Simulation summary

| Compound | Symmetry | Case | experiment | Method | Remark | Result |
|---|---|---|---|---|---|---|
| V3Co | Pm-3n | Fe substituting for Co, 1 in 8 | - | DFT (PBEsol) | - | DOS near E$_F$ (about ±0.4 eV) 0.937 states/eV per atom |
| Ti2HfCN2 | P3m1 | P substituting for N (next to 3 Hf and 3 Ti), 12.5% P | - | DFT (r2SCAN) | - | cell length a 3.155 Å; lattice constant c 7.647 Å; average distance from the impurity site to the 6 nearest atoms 2.388 Å; relative variation of the volume per atom 4.822 % |
| Zr$_2$ScCN$_2$ | P3m1 | neutral vacant N site (VN) (next to 6 Zr), 24-atom host supercell, chemical potentials taken from the elemental phases | - | MACE-MPA-0 (machine-learned potential) | - | defect formation enthalpy ΔH$_f$ 3.6 eV |
| Al$_5$Cu$_3$ | Pmm2 | neutral Al on the Cu site (AlCu) (site 1 of 2), supercell of 32 atoms, under copper-rich conditions | - | PW91 | doubtful: it includes the strain energy of another functional's geometry | defect formation enthalpy ΔH$_f$ 0.5 eV |
| CoNiSi4 | P4/mmm | Fe substituting for Co, 1 in 4 | - | DFT (r2SCAN) | - | DOS near E$_F$ (about ±0.4 eV) 0.214 states/eV per atom |
| AlB2-type yttrium diboride | - | - | a = 3.304, c = 3.846 Å (AlB2 type) | DFT (PBE) | - | cell length a 3.295 Å; lattice constant c 3.855 Å |
| hexagonal AlPdY | - | - | - | MACE-MPA-0 (machine-learned potential) | - | formation energy per atom -0.9 eV per atom |
| TaScB$_2$(100) surface | Pmn2$_1$ | t$_{film}$ = 4.7 Å | - | DFT (PBEsol) | - | DOS near E$_F$ (about ±0.2 eV) 0.550 states/eV per atom |
| alpha-hafnium chloronitride | - | freestanding sheet, thickness of 2 layers | - | optB88-vdW | - | directionally averaged hole effective mass (harmonic mean) 0.418 m_e |
| ordered Ga$_{0.5}$Al$_{0.5}$N | P3m1 | substitutional C on the N site (CN) (next to 1 Al and 3 Ga), -2% biaxial strain in the (0001) plane, 1/18 doping | - | DFT (PBEsol) | doubtful: the moment doesn't fit the electron count, so bands are partly filled on this k-mesh | total spin moment m$_s$ of the cell 0.776 μ_B; highest spin magnetic moment among all atomic sites 0.171 μ_B |
| AlGaInN$_3$(11-20) surface | P3m1 | t$_{film}$ = 8.2 Å | - | HSE06@PBE | - | electron affinity 4.2 eV |
| Al$_2$CuCo(110) surface | P4/mmm | t$_{film}$ = 6.1 Å | - | DFT (PBEsol) | - | work function Φ 4.8 eV |
| NbTiC$_2$(10-10) surface | R-3m | t$_{film}$ = 3.6 Å | - | DFT (PBE) | - | DOS near E$_F$ (about ±0.2 eV) 0.382 states/eV per atom |
| FeB-type titanium monoboride(001) surface | - | t$_{film}$ = 11.3 Å | - | DFT-LDA | - | DOS near E$_F$ (about ±0.2 eV) 0.709 states/eV per atom |
| nickel monosilicide | Pmmn | substitutional Zn on the Ni site (ZnNi), 1 in every 16 substituted | - | DFT (PBEsol) | - | cell length a 2.956 Å; lattice constant b 3.306 Å; lattice constant c 4.694 Å; average distance from the impurity site to the 10 nearest atoms 2.525 Å; relative variation of the volume per atom 1.513 % |
| CaMnSi | P4/nmm | (100) surface, 9.8 Å film | - | DFT (PBE) | - | net magnetization 0.8 Bohr magnetons per atom |
| elemental sulfur | P3$_1$21 | - | S (Fddd): band gap = 2.5 eV | PBE+D3(BJ) | - | calculated band gap E$_g$ 1.8 eV |
| WSiC$_2$ | R3m | - | - | DFT (PBE) | - | calculated band gap E$_g$ 0.0 eV |
| Mo$_2$W | - | thin film exposing the (010) face, film thickness ~9 Å, {110}-oriented with respect to the parent cubic axes, Ta in place of the outermost Mo | - | DFT (PBEsol) | - | DOS near E$_F$ (about ±0.2 eV) 0.667 states/eV per atom |
| SnF4 | I4/mmm | Al substituting for Sn, 1 in 5 | - | PBE+D3(BJ) | - | calculated widest band gap in the vicinity of the Fermi level 3.399 eV; calculated energy of the lowest unoccupied state relative to the highest occupied state 0.000 eV |
| NiCo$_3$Si$_8$ | Cmmm | neutral vacant Co site (VCo) (site 1 of 2), 24-atom host supercell, chemical potentials taken from the elemental phases | - | DFT (PBEsol) | - | defect formation enthalpy ΔH$_f$ 2.8 eV |
| Pt$_3$HfSe$_4$Te$_4$ | P3m1 | freestanding sheet, 1L | - | DFT-LDA | doubtful: it includes the strain energy of another functional's geometry | formation energy per atom -0.4 eV per atom |
| BiSbS$_3$ | P2$_1$/m | - | - | HSE06@PBE | - | calculated band gap E$_g$ 0.9 eV |
| SbAs7S12 | Pm | - | - | PET-MAD-S 1.6+D3(BJ) (machine-learned potential) | - | volume 23 Å^3/atom |